{"formula": "AuLi2Sn", "sg": "F-43m", "xc": "PET-OMat-S (machine-learned potential)", "formation energy [eV/atom]": -0.55}
{"formula": "I6Rb2Sn", "sg": "Fm-3m", "xc": "PET-MAD-S 1.6 (machine-learned potential)", "formation energy [eV/atom]": -1.17}
{"formula": "ordered Mg0.2Cd0.2Zn0.6Se", "sg": "Imm2", "xc": "r²SCAN", "formation energy [eV/atom]": -0.94}
{"formula": "ordered GaSe0.5S0.5", "sg": "P-3m1", "case": "nanosheet, thickness 1 layer", "xc": "vdW-DF-C09", "remark": "doubtful: it includes the strain energy of another functional's geometry", "formation energy [eV/atom]": -0.61}
{"formula": "In3P2Sb", "sg": "I-4m2", "xc": "PET-OMat-S (machine-learned potential)", "formation energy [eV/atom]": -0.15}
{"formula": "antifluorite Li2Se", "sg": "Fm-3m", "xc": "PBEsol", "formation energy [eV/atom]": -1.25, "experimental value": "formation enthalpy = -401.8 kJ/mol"}
{"formula": "Ag7Au2Sn3", "sg": "Amm2", "xc": "PET-MAD-S 1.6 (machine-learned potential)", "formation energy [eV/atom]": 0.10}
{"formula": "Ga4N3P", "sg": "P-43m", "xc": "PET-MAD-S 1.6 (machine-learned potential)", "formation energy [eV/atom]": -0.43}
{"formula": "SnSiO4", "sg": "P-421m", "xc": "LDA", "remark": "doubtful: it includes the strain energy of another functional's geometry", "formation energy [eV/atom]": -2.41}
{"formula": "BiCl4Li", "sg": "C2/m", "xc": "PET-OMat-S (machine-learned potential)", "remark": "doubtful: it includes the strain energy of another functional's geometry", "formation energy [eV/atom]": -1.41}
{"formula": "Ni3PdPt4Si8", "sg": "Pm", "xc": "RPBE", "formation energy [eV/atom]": -0.53}
{"formula": "ordered Mg0.5Zn0.375Hg0.125Se0.25Te0.75", "sg": "Cm", "xc": "MACE-MPA-0 (machine-learned potential)", "formation energy [eV/atom]": -0.70}
{"formula": "AsP2Sb", "sg": "P1", "xc": "PET-OMat-S (machine-learned potential)", "remark": "doubtful: it includes the strain energy of another functional's geometry", "formation energy [eV/atom]": 0.12}
{"formula": "BaSrOI2", "sg": "Ima2", "xc": "PBE+D3", "remark": "doubtful: it includes the strain energy of another functional's geometry", "formation energy [eV/atom]": -2.36}
{"formula": "D1a Ni4W", "xc": "PBE", "remark": "doubtful: it includes the strain energy of another functional's geometry", "formation energy [eV/atom]": -0.10}
{"formula": "MoSTe", "sg": "P-3m1", "case": "nanosheet, thickness 1 layer", "xc": "optB86b-vdW", "remark": "doubtful: it includes the strain energy of another functional's geometry", "formation energy [eV/atom]": -0.50}
{"formula": "Cs2NaGaCl6", "sg": "R-3m", "xc": "PBE+D3(BJ)", "remark": "doubtful: it includes the strain energy of another functional's geometry", "formation energy [eV/atom]": -1.80}
{"formula": "BC2Hg3Ru9", "sg": "P-3m1", "xc": "SevenNet-0 (machine-learned potential)", "formation energy [eV/atom]": 0.38}
{"formula": "ordered In0.5Al0.5Se0.5Te0.5", "sg": "Pm", "xc": "PET-OMat-S+D3(BJ) (machine-learned potential)", "formation energy [eV/atom]": -0.42}
{"formula": "SnSSe", "sg": "Imma", "xc": "LDA", "remark": "doubtful: it includes the strain energy of another functional's geometry", "formation energy [eV/atom]": -0.40}
{"formula": "Be2Mg3O5", "sg": "Imm2", "xc": "LAK", "remark": "doubtful: it includes the strain energy of another functional's geometry", "formation energy [eV/atom]": -2.83}
{"formula": "N8Pb3Si3", "sg": "C2", "xc": "PBE", "remark": "doubtful: it includes the strain energy of another functional's geometry", "formation energy [eV/atom]": 0.21}
{"formula": "ordered W0.5Mo0.5SeTe", "sg": "Pm", "xc": "PET-OMat-S+D3(BJ) (machine-learned potential)", "formation energy [eV/atom]": -0.38}
{"formula": "wurtzite Si0.5Ge0.5", "xc": "r²SCAN", "formation energy [eV/atom]": 0.03}
{"formula": "Bi3GaO6", "sg": "R3", "xc": "PBE", "formation energy [eV/atom]": -1.28}
{"formula": "HfN", "sg": "P63/mmc", "xc": "PBEsol", "formation energy [eV/atom]": -1.95, "experimental value": "HfN (NaCl type, Fm-3m): formation enthalpy = -369.4 kJ/mol"}
{"formula": "FeRu", "sg": "P4/mmm", "xc": "MACE-MPA-0 (machine-learned potential)", "formation energy [eV/atom]": 0.16}
{"formula": "BiI6Sb", "case": "nanosheet", "xc": "PET-OMAD-S+D3(BJ) (machine-learned potential)", "formation energy [eV/atom]": -0.64}
{"formula": "ordered CdS0.4Se0.2Te0.4", "sg": "R3m", "xc": "PBEsol", "formation energy [eV/atom]": -0.47}
{"formula": "BN", "sg": "P-6m2", "xc": "r²SCAN", "remark": "doubtful: it includes the strain energy of another functional's geometry", "formation energy [eV/atom]": -1.37, "experimental value": "BN (hexagonal, P63/mmc): formation enthalpy = -60.7 kcal/mol (298 K, combustion calorimetry)"}
{"formula": "Co2IrNi4PtSi8", "sg": "Pm", "xc": "r²SCAN", "remark": "doubtful: it includes the strain energy of another functional's geometry", "formation energy [eV/atom]": -0.53}
{"formula": "BaSrZr2O6", "sg": "Cmmm", "xc": "LDA", "remark": "doubtful: it includes the strain energy of another functional's geometry", "formation energy [eV/atom]": -3.68}